Simulation summary

RuSF$_3$ in Cc | r2SCAN | maximal altermagnetic spin-splitting energy 0.27 eV | mean altermagnetic band splitting 0.056 eV | energy gain of the most stable altermagnetic configuration over the lowest non-altermagnetic one 1.2 meV per magnetic atom
MnMgS$_2$ in P222$_1$ | r2SCAN | maximal altermagnetic spin-splitting energy 0.42 eV | mean altermagnetic band splitting 0.094 eV | energy gain of the most stable altermagnetic configuration over the lowest non-altermagnetic one 8.9 meV per magnetic atom